## chlorine transfer to the surface (SiCl4* → SiCl3* + Cl*) on Si-terminated Mo3Si(110) with an initial Si adatom density of 5.9 nm⁻², 1.35 nm² cell
optB88-vdW//rev-vdW-DF2 results
remark: the same calculation in rev-vdW-DF2 missed its lab check on clean surfaces' barriers; the clean surface's value is doubtful; it binds differently on the clean surface
TS energy shift, covered minus clean surface, gas-referenced: 0.79 eV

## decomposition of Al(CH3)3* to Al(CH3)2* + CH3* on the (110) face of RhAl terminated by both aluminum and rhodium and carrying 15.8 Al adatoms per square nanometer, 1.01 nm² cell
RPBE//rev-vdW-DF2 results
remark: the surface itself rearranges
energy barrier for the surface reaction from the adsorbed initial state: 0.02 eV
Ea,rev (from separately adsorbed products): 0.34 eV
transition-state energy referenced to the vapor-phase reactant: -0.24 eV

## GaN, B–Mn complex (B_Ga–Mn_Ga), charge -1, spin 5/2, about C1 symmetry, nucleus: Mn with 4 N at 2.07 to 2.12 Å, part of the defect and with the most spin
PBEsol on HSE06 geometries results
remark: not checked against measurements
CQ(⁵⁵Mn): 10.9 MHz

## a-GaZnO (Ga:Zn = 2:1), O atom (bonded to 2 Ga and 1 Zn; 3.08 Å from the defect) at interstitial H (charge +1; as a hydroxyl; nearest metals Ga at 2.5 Å, Zn at 2.6 Å, Ga at 3.2 Å, Zn at 3.3 Å and Ga at 3.3 Å)
LAK on r2SCAN geometries results
remark: such values missed their lab check; a learned potential made the glass; includes a lasting rearrangement of the glass
C_Q (e²qQ/h) of ¹⁷O: 5.54 MHz

## Ru(0001), with a quarter layer of O in hcp hollows (2×2), O atom (bonded to C, and to Ru of the surface; one of 3 alike) of intact adsorbed Co(CO)3(NO), coverage 0.99 per nm²
r2SCAN+rVV10 results
O–C bond length: 1.23 Å
interatomic distance of the O-Ru bond (adsorbate to substrate): 2.18 Å
height along the surface normal, measured from the adsorbate-free slab's topmost heavy atom: 0.9 Å

## interfacial diffusion of Mn at the Cu(111)/Ti(0001) coincidence interface, matched at 4:3 surface cells, rotated by 30°, Ti strained by -0.6% and -0.6%
PBEsol results
remark: the same calculation in r2SCAN missed its lab check; an idealized interface
Mn–V pair migration energy along [-101] (Cu sites): 1.03 eV
Mn–V pair migration energy along [1-21] (Cu sites): 1.03 eV

## pristine rutile GeO2(110), etch step PF3(g) → F (on 1 Ge) + PF2 (on 1 O) (PF3 breaking its P-F bond), 1.07 nm² cell
r2SCAN+rVV10 results
remark: sensitive to the slab's thickness; charges from the smooth valence density
total Bader charge Q of the gas-derived atoms in the TS structure: -0.02 e
total Bader charge Q of the gas-derived atoms in the adsorbed-product structure: 0.06 e

## a-InGaO (In:Ga = 1:2), O atom (neighbours Ga at 1.78 Å (which has 4 O), In at 2.14 Å (4 O), In at 2.16 Å (6 O); 2.72 Å from the defect) at an O vacancy holding one H (charge -1; as H on metal; the missing O was bonded to 3 Ga; nearest metals Ga at 1.6 Å, In at 2.2 Å, Ga at 2.3 Å, Ga at 2.9 Å and Ga at 3.4 Å)
HSE06 on r2SCAN geometries results
remark: such values missed their lab check; a learned potential made the glass; metals trap two of the electrons, and in HSE06 such forms are almost never as stable as charge +1
C_Q (e²qQ/h) of ¹⁷O: 4.45 MHz
quadrupolar asymmetry: 0.82

## ZrO2 (polar orthorhombic Pca2₁) doped with Er on 6.25% of the cation sublattice and charge-balanced by vacancies on 1.56% of O sites, clamped to the polar phase's (001) plane at 0% biaxial strain, in its own lowest orientation, one quasi-random Zr30Er2O63 cell
r2SCAN+rVV10 results
remark: not checked against measurements
energy difference from the polar Pca2_1 film, E − E_film(Pca2_1): 0.0 meV per formula unit

## reaction Cu(hfac)(vtms)* → Cu(hfac)* + vtms* on Cu(111), hfac: hexafluoroacetylacetonate, vtms: vinyltrimethylsilane, SiC5H12
optB88-vdW//rev-vdW-DF2 results
remark: this method puts whole depositions too far uphill
ΔE of reaction with adsorbates at infinite separation: 0.56 eV

## cassiterite (SnO2), F–Ga complex (F_O–Ga_Sn), charge +1, spin 1/2, about Cs symmetry, nucleus: Ga with 5 O at 1.89 to 2.18 Å, part of the defect, 2.18 Å from the atom with the most spin
DD-PBE0 on HSE06 geometries results
remark: the isotropic part lacks core polarization
gallium-69 contact hyperfine constant: -33.4 MHz
dipolar hyperfine coupling T(⁶⁹Ga) (A∥ = A_iso + 2T): -0.93 MHz

## one Ru atom replacing one Al atom 2.9 Å under the Al-terminated (100) face of NiAl
BEEF-vdW on rescaled rev-vdW-DF2 geometries results
remark: the same calculation in rev-vdW-DF2 missed its lab check on pure metals; the clean slab may be magnetic
ΔE_sub (Ru from Ru(s), Al to Al(s)): 1.35 eV

## wurtzite ZnO with 8.33% Ca on the cation sublattice, (0001) film at 0% biaxial strain, one quasi-random Zn44Ca4O48 cell, lowest unconstrained path found for polarization reversal in 48 formula units
LDA results
remark: not checked against measurements
activation barrier for ferroelectric switching: 59.5 meV per formula unit

## a-InGaZnO (In:Ga:Zn = 1:1:4), O atom (bonded to 1 In and 3 Zn; 3.42 Å from the defect) at interstitial H (charge -1; as a hydroxyl; nearest metals Zn at 2.5 Å, Zn at 2.5 Å, Zn at 2.5 Å, Zn at 2.8 Å and Ga at 3.2 Å)
HSE06 on r2SCAN geometries results
remark: such values missed their lab check; a learned potential made the glass; it may ionize in a larger cell; metals trap two of the electrons, and in HSE06 such forms are almost never as stable as charge +1
C_Q (e²qQ/h) of ¹⁷O: -2.02 MHz

## H-Si(110) surface with each top Si atom singly terminated, etch step H2O2(g) → H2O (near the surface, with no covalent bond to it) + O (on the site's own Si and its neighbour Si), with the surface's Si-Si (the named bond) parted (the first reaction of H2O2 near the Si-Si chain bond of (*Si)(*SiH)Si(OH)2; once the site has reacted with 1 H2O), 1.25 nm² cell
transition-state theory on HSE06-D3(BJ)//r2SCAN+rVV10 results
remark: r2SCAN+rVV10 missed its lab check on barriers; another bond may react more easily
base-10 logarithm of the reaction rate in s⁻¹ per unoccupied site, starting from the gaseous reactant at 1 Torr and 25 °C: -7.7
base-10 logarithm of the reaction rate in s⁻¹ per unoccupied site, starting from the gaseous reactant at 1 Torr and 250 °C: -3.7
base-10 logarithm of the reaction rate in s⁻¹ per unoccupied site, starting from the gaseous reactant at 1 Torr and 600 °C: -1.4
log10 of the forward rate constant (s⁻¹) at 25 °C, starting from the adsorbed reactant: -4.9
log10 of the forward rate constant (s⁻¹) at 250 °C, starting from the adsorbed reactant: 2.6
log10 of the forward rate constant (s⁻¹) at 600 °C, starting from the adsorbed reactant: 6.6

## solid Gd(bipy)(S2CNEt2)3, molecular crystal, space group P21/c, 4 formula units per primitive cell
rev-vdW-DF2 results
volumetric mass density: 1.630 g/cm3
unique-axis length: 10.511 Å

## gaseous Zr(O)H, name: hydridooxozirconium
binary-encounter-Bethe (BEB) theory on G0W0 levels//ωB97X-D3(BJ) results
remark: not checked against measurements
maximum total electron-impact ionization cross section: 7.87 Å²
electron energy at which the ionization cross section peaks: 67 eV

## N_O point defect close to the interface of amorphous Al2O3 on amorphous InGa3Zn2O8, 1.2 Å into the amorphous Al2O3 from interface 1, at a site bonded to 2 Al + 1 Ga
HSE06 results
remark: one site in one model
spin-only total magnetic moment of the supercell, charge state +2: 1 Bohr magnetons
d(N–O), shortest bond of the N atom, q = +2: 1.352 Å
partial charge of the nitrogen atom from intrinsic atomic orbitals, charge state +2: -0.32 e
maximum Hirshfeld spin moment on a single atom (N), charge state +2: 0.62 Bohr magnetons

## hydroxylated α-Al2O3(0001) surface with 15.3 bridging OH groups per nm², C atom (in C5HF6O2, which has no bond to the surface; bonded to 3 F and C; one of 2 alike) of reacted hexafluoroacetylacetone (enol) (split into C5HF6O2 (with no bond to the surface) and H (on O)), coverage 0.73 per nm²
r2SCAN ΔSCF on r2SCAN+rVV10 geometries results
remark: not checked against measurements; other products may be lower
ΔBE(C 1s) relative to the C bonded to 3 F and C in gaseous hfacH, average of 2 such atoms: -2.43 eV
initial-state part of the C 1s shift (relative to C bonded to 3 F and C in gaseous Hhfac, a mean over 2 such atoms): -1.58 eV
final-state (screening) part of the C 1s shift (relative to C bonded to 3 F and C in gaseous Hhfac, a mean over 2 such atoms): -0.85 eV

## amorphous-phase InGaZnO4, In atom (bonded to 6 O; 3.77 Å from the defect) at an O vacancy with one H 4.0 Å away (charge -1; as H on metal; the missing O was bonded to 1 In, 1 Ga and 1 Zn; the metals nearest to the vacant site are Ga at 1.4 Å, In at 1.7 Å, Zn at 2.2 Å, Zn at 3.3 Å and In at 3.5 Å)
LAK on r2SCAN geometries results
remark: such values missed their lab check, which had only other elements; a learned potential made the glass; metals trap two of the electrons, and in HSE06 such forms are almost never as stable as charge +1
quadrupole coupling constant C_Q of ¹¹⁵In: -260 MHz

## antipolar orthorhombic (Pbca) HfO2 with Mg on 3.12% of the cation sites and Ta on 6.25% of the cation sites, stress-free, one quasi-random Hf29Ta2MgO64 cell
LDA results
remark: not checked against measurements
calculated band gap (counting any defect levels): 3.72 eV

## monoclinic Ga2O3, substitutional As impurity at the O site (As_O), on the 4i site with 3 Ga neighbours at a mean 1.87 Å
HSE06 results
remark: this charge state isn't settled
r_min(As–O), charge state q = +7: 1.71 Å
Δr(As) from the lattice site, q = +7: 2.45 Å

## low quartz SiO2(10-10) with 7.6 vicinal hydroxyls per nm², surface O atom (bonded to Si, and to Si of the adsorbate; accepting an H bond from O; 0.2 Å below the adsorbate-free surface's top heavy atom) beside the adsorbed product of the step O-H* + SiH3(NiPr2) → O-SiH3* + HNiPr2, coverage 0.76 per nm²
PBEsol ΔSCF on r2SCAN+rVV10 geometries results
remark: its lab check passed, but had no case like this; the product may have lower forms
EB(O 1s) (adsorbate-free surface E_vac = 0, calibrated to one experimental line): 538.29 eV
oxygen 1s core-electron binding energy shift (ΔCEBE) from the same level in the substrate: 0.21 eV

## reaction Rh(C2H4)2(Cp)* → Rh(C2H4)2* + (Cp)* on Rh(111) precovered with 1.9 (Cp) per nm², 1.57 nm² cell
harmonic transition-state theory on RPBE//rev-vdW-DF2 results
remark: only an estimate, as no saddle converged; may be too fast, as any rise to the separated fragments isn't counted; the reactant is unbound in this method, so this means little
log10 k_fwd (s⁻¹) at 200 °C: 4.7
log10 k_fwd (s⁻¹) at 300 °C: 6.1
log10 k_fwd (s⁻¹) at 400 °C: 7.1